First-principles data

Measurements on unstrained TaGe2 (phase not stated) find a band gap of 0 eV (metallic, no gap). hybrid DFT (HSE06) predicts that TaGe2 (space group Pnma, no. 62) (uniaxially strained by +1.5% along [100], zero transverse strain) has a calculated band-gap energy of 0.00 eV.